Calculated properties

At the PET-MAD-S 1.6 (machine-learned potential) level, magnesium tantalum oxide (Mg<sub>2</sub>Ta<sub>2</sub>O<sub>7</sub>) in C2/m, No. 12 (-1.5% [100] uniaxial strain, lateral dimensions fixed) shows an energy relative to the unstrained structure of 2.469 meV/atom and a uniaxial tensile stress (negative in compression) of -3.958 GPa. According to GGA-PBEsol, the Cr-Fe-Rh compound CrFe<sub>4</sub>Rh in F-43m, No. 216 ((001) biaxial strain, ε = +1.5%) (remark: doubtful) has an energy relative to the unstrained structure of 5.516 meV/atom and a mean biaxial stress (tension positive) of 5.042 GPa. According to rVV10, lanthanum tin bromide (La<sub>2</sub>SnBr<sub>2</sub>) in R-3m, No. 166 ((0001) biaxial strain, ε = -1%) has an energy relative to the unstrained structure of 1.351 meV/atom and a mean biaxial stress (tension positive) of -0.604 GPa. At the MEAM (force field) level, the Mn-Ni compound Mn<sub>7</sub>Ni in Pmmm, No. 47 ((001) biaxial strain, ε = +4.5%) shows an energy relative to the unstrained structure of 13.88 meV/atom and a mean biaxial stress (tension positive) of 3.198 GPa. At the optB88-vdW level, half-Heusler YNiBi ((001) biaxial strain, ε = +1%) shows an energy relative to the unstrained structure of 2.710 meV/atom and a mean biaxial stress (tension positive) of 1.865 GPa. At the MACE-MPA-0 (machine-learned potential) level, the Y-Ti-Pt compound YTiPt<sub>6</sub> in P4/mmm, No. 123 ([110]–[001] shear strain: +2.25%) shows an energy relative to the unstrained structure of 2.651 meV/atom and a shear stress τ of 2.279 GPa. According to mBEEF, chalcopyrite CdSnAs<sub>2</sub> in I-42d, No. 122 ((001) biaxial strain, ε = +3%) has an energy relative to the unstrained structure of 9.775 meV/atom and a mean biaxial stress (tension positive) of 1.879 GPa. At the GGA-PBEsol level, niobium palladium silicide (NbPdSi) in Pnma, No. 62 ((010) biaxial strain, ε = -2.4%) shows an energy relative to the unstrained structure of 13.80 meV/atom and a mean biaxial stress (tension positive) of -6.553 GPa.